formula & space group & functional & remark & result \\
\hline
Sc4CN & P2/m & r2SCAN & - & maximum on-site magnetic moment 0.09 Bohr magnetons; μ_0M_s 0.00 T; magnitude of the spin polarization at the Fermi level 0.00 %; lowest energy among non-FM spin configurations, referenced to FM -20 meV per magnetic atom \\
HfMnSi & Pnma & r2SCAN & - & maximum on-site magnetic moment 3.06 Bohr magnetons; μ_0M_s 0.00 T; magnitude of the spin polarization at the Fermi level 0.00 %; lowest energy among non-FM spin configurations, referenced to FM -65 meV per magnetic atom \\
Zr₂CoCuGe₂ & P2₁/m & r2SCAN & - & maximum on-site magnetic moment 1.03 Bohr magnetons; μ_0M_s 0.00 T; magnitude of the spin polarization at the Fermi level 0.00 %; lowest energy among non-FM spin configurations, referenced to FM -20 meV per magnetic atom \\
Nb₃VC₄ & Cmmm & r2SCAN & - & maximum on-site magnetic moment 0.84 Bohr magnetons; μ_0M_s 0.00 T; magnitude of the spin polarization at the Fermi level 0.00 %; lowest energy among non-FM spin configurations, referenced to FM -17 meV per magnetic atom \\
Ti₃Te₂ & I4/mmm & r²SCAN+rVV10 & - & maximum on-site magnetic moment 0.94 Bohr magnetons; μ_0M_s 0.00 T; magnitude of the spin polarization at the Fermi level 0.00 %; lowest energy among non-FM spin configurations, referenced to FM -45.8 meV per magnetic atom \\
MoSi₁₅F₆₄ & P-43m & rev-vdW-DF2 & the magnetic order is undecided & maximum on-site magnetic moment 0.95 Bohr magnetons; μ_0M_s 0.02 T \\
zircon-type YCrO₄ & - & HSE06 & - & maximum on-site magnetic moment 0.77 Bohr magnetons; μ_0M_s 0.15 T; lowest energy among non-FM spin configurations, referenced to FM 1.1 meV per magnetic atom \\
Ti₂NbSn & Fm-3m & r2SCAN & the magnetic order is undecided & maximum on-site magnetic moment 0.45 Bohr magnetons; μ_0M_s 0.00 T; magnitude of the spin polarization at the Fermi level 0.00 %; lowest energy among non-FM spin configurations, referenced to FM -1 meV per magnetic atom \\